Simulation summary

At the DFT (PBEsol) level, a neutral V_Rh center in tetragonal RuRhAl₂ in No. 123 (32-atom host supercell) shows an average outward breathing displacement of the defect's nearest neighbours of -0.033 Å and a largest displacement magnitude among host-lattice atoms of 0.034 Å.
According to DFT (PBE), a neutral Cd-on-Mg antisite in Cd4Mg2S3Se3 in P-3m1 (36-atom cell) has an average outward breathing displacement of the defect's nearest neighbours of 0.072 Å and a largest displacement magnitude among host-lattice atoms of 0.077 Å.
At the DFT (PBEsol) level, a neutral V_O center (site 1 of 2) in tetragonal NbO₂ in No. 88 (24-atom host supercell) shows an average outward breathing displacement of the defect's nearest neighbours of -0.048 Å and a largest displacement magnitude among host-lattice atoms of 0.244 Å.
At the DFT (PBEsol) level, a neutral Al_Pt center in cubic PtInAl in No. 216 (24-atom host supercell) shows an average outward breathing displacement of the defect's nearest neighbours of 0.076 Å and a largest displacement magnitude among host-lattice atoms of 0.150 Å.
At the DFT (PBEsol) level, a neutral V_O center (next to 1 Cd and 3 Ga) in cubic CdZnGa₄O₈ in No. 216 (28-atom host supercell) shows an average outward breathing displacement of the defect's nearest neighbours of -0.133 Å and a largest displacement magnitude among host-lattice atoms of 0.596 Å.
At the rev-vdW-DF2 level, a neutral Pt_Se center (next to 2 Pd and 1 Se) in triclinic PtPdSe₂S₂ in No. 2 (24-atom host supercell) shows an average outward breathing displacement of the defect's nearest neighbours of -0.118 Å and a largest displacement magnitude among host-lattice atoms of 0.220 Å.
At the DFT-LDA level, a neutral V_Ge center in monoclinic GeSn₃ in No. 10 (32-atom host supercell) shows an average outward breathing displacement of the defect's nearest neighbours of -0.521 Å and a largest displacement magnitude among host-lattice atoms of 2.100 Å.
According to DFT-LDA, a neutral V_Zn center (site 3 of 4) in trigonal MgCdZn₄O₆ in No. 156 (36-atom host supercell) has an average outward breathing displacement of the defect's nearest neighbours of 0.230 Å and a largest displacement magnitude among host-lattice atoms of 0.262 Å.